Simulation summary

At the r2SCAN+rVV10, against HSE06's band edges level, a Li interstitial defect in Cs2In2Sb3 (space group P2_1/c) shows a depth of the donor charge transition level from the CBM of 0.44 eV, an acceptor ionisation energy (E_A − E_V) of 1.03 eV and a deepest defect level measured from the nearest band edge of 0.44 eV. According to PET-MAD, on structures that it relaxed and DFT didn't, CsCl-type ScRh(110) surface (remark: on (110)) has an E_a(H2(g) dissociative adsorption, MLIP//MLIP) of 0.00 eV. According to r²SCAN, Mo6Co7 mu phase (remark: the magnetic order is undecided) has a magnetization M of 0.90 Bohr magnetons per atom. At the r2SCAN+rVV10 level, Li5BaAg2 (space group Immm) shows a G-modulus of 9 GPa and a tensile modulus of 24 GPa. According to r²SCAN, Ba3MoN3(11-20) surface (space group R-3) has a specific surface energy of 0.51 J m-2. At the r²SCAN level, Sc16Cu32Ga15Ge (space group Im-3m) shows a ΔE_f of -0.40 eV atom⁻¹. According to the study of adsorption in HSE06 (starting from r2SCAN's structures), Ruddlesden-Popper Sr3Hf2O7(100) surface (space group Cmc2_1) has an E_ad of F using HSE06 of 0.75 eV. At the RPBE level, the (001) surface of PaSnSb (space group I4/mmm) shows a ΔE_H (RPBE) of 0.36 eV. At the r2SCAN+U level, YTiNbO6 (space group Pna21) shows a cell volume per atom of 11.7 Å³/atom. According to r²SCAN, ordered In0.5Al0.5Se (space group I4/mcm) has a cell volume per atom of 25.7 Å³/atom. At the r2SCAN+rVV10 level, LaAg3Sn2 (space group C2/m) shows a density of 8.53 g cm⁻³, an energy relative to competing phases of 36 meV per atom, a crystal binding energy relative to isolated atoms of 3.82 eV atom⁻¹ and a total DOS at the Fermi energy of 0.29 per eV per atom. At the r2SCAN+rVV10 level, SrAl5(21-30) surface (space group P6/mmm) shows a specific surface energy of 1.01 J m-2.